crystal, symmetry, theory, formation energy per atom [eV per atom]
orthorhombic TiFe₄B₈ (titanium iron boride), No. 71, r²SCAN, -0.31
tetragonal Ba₃Br₂F₃I, No. 129, r²SCAN, -3.36
BaPb2MgF8, P4/mmm, HSE06, -3.07
4H-barium metagermanate, No. 194, r²SCAN, -2.39